{"compound": "free-standing (-111) slab of monoclinic (P21/c) HfO2 with 6 cation layers", "system": "bare slab, 1 Ba_Hf + 1 V_O per 44 Å² cell, Ba in the topmost cation layer", "method": "r2SCAN on r2SCAN+rVV10 geometries", "remark": "not checked against measurements", "solution energy (taking up rock-salt BaO and giving off monoclinic HfO2) [eV per Ba]": -1.126, "dopant-induced shift in the vacuum-level step ΔE_vac (dopant side minus far side) [eV]": -1.92}